Within optB86b-vdW on r2SCAN geometries, vacancy-mediated migration of rhodium in Ru₂Al₃ in I4/mmm (replacing ruthenium, with a ruthenium-site vacancy as its partner) (remark: not checked against measurements; an upper bound; activation energies built on it missed their lab check) is found to have a barrier to migration parallel to the (001) plane of 3.11 eV, an upper limit on the migration energy for diffusion in all three dimensions of 6.45 eV and a highest transition-state energy among the impurity hops, referenced to the ground-state impurity–vacancy complex of 2.87 eV.
Vacancy-mediated migration of gallium in VN in P-6m2 (occupying the V lattice site, associated with a missing V atom) was studied in RPBE on r2SCAN geometries (remark: not checked against measurements; a structure wasn't relaxed in its final electronic state; activation energies built on it missed their lab check), where its barrier to migration parallel to the (001) plane equals 2.49 eV, its upper limit on the migration energy for diffusion in all three dimensions equals 2.85 eV and its highest transition-state energy among the impurity hops, referenced to the ground-state impurity–vacancy complex equals 0.88 eV.
Re migration by the interstitial mechanism in Mo2C in Pbcn (axes a < c < b) was studied in optB86b-vdW on r2SCAN geometries (remark: not checked against measurements), where its migration barrier E_m (∥ [001]) equals 0.67 eV, its migration energy for three-dimensional diffusion equals 0.97 eV, its formation energy of the highest transition state for Re migration, referenced to bulk Re equals 6.61 eV, its true interstitial energy above the ground-state configuration on a host lattice site equals 0.15 eV and its diffusion barrier between interstitial sites, excluding paths that rest on a host atom's site equals 0.52 eV.
Vacancy-mediated migration of bismuth in NbN in P-6m2 (replacing niobium, with a niobium-site vacancy as its partner) was studied in DFT-r2SCAN (remark: not checked against measurements; activation energies built on it missed their lab check), where its barrier to migration parallel to the (001) plane equals 3.15 eV, its upper limit on the migration energy for diffusion in all three dimensions equals 3.53 eV and its highest transition-state energy among the impurity hops, referenced to the ground-state impurity–vacancy complex equals 1.69 eV.
Within optB86b-vdW on r2SCAN geometries, Au migration by the interstitial mechanism in Ti3SiC2 in P63/mmc (remark: not checked against measurements) is found to have a barrier to migration parallel to the (001) plane of 0.11 eV, an upper limit on the migration energy for diffusion in all three dimensions of 9.83 eV and a formation energy of the highest transition state for Au migration, referenced to bulk Au of 1.65 eV.
Vacancy-mediated migration of cadmium in TaSi₂ in P6₂22 (replacing silicon, with a silicon-site vacancy as its partner) was studied in DFT-r2SCAN (remark: not checked against measurements; activation energies built on it missed their lab check), where its barrier to migration parallel to the (001) plane equals 0.98 eV, its upper limit on the migration energy for diffusion in all three dimensions equals 1.08 eV and its highest transition-state energy among the impurity hops, referenced to the ground-state impurity–vacancy complex equals 0.93 eV.
Migration of the tin interstitial in rutile GeO₂ in P4₂/mnm (path: the lowest for long-range travel along one line, charge +4) was studied in DFT-r2SCAN (remark: not checked against measurements), where its migration energy equals 2.39 eV, its migration volume (positive if pressure raises the barrier) equals 0.7 Å³, its strain derivative of the migration barrier for biaxial strain in the (001) plane (tensile positive) equals -129 meV/%, its smallest signed change in migration barrier per unit tensile strain over all orientations, uniaxial stress along [100] equals -168 meV/% and its (∂E_m/∂ε)_max over orientations, uniaxial stress along [100], tension positive equals 100 meV/%.
Within RPBE on r2SCAN geometries, vacancy-mediated migration of cobalt in Pd₂Si in P-62m (replacing palladium, with a palladium-site vacancy as its partner) (remark: not checked against measurements; a lower path may be missing; activation energies built on it missed their lab check) is found to have a barrier to migration parallel to the (001) plane of 1.44 eV, an upper limit on the migration energy for diffusion in all three dimensions of 1.44 eV and a highest transition-state energy among the impurity hops, referenced to the ground-state impurity–vacancy complex of 1.44 eV.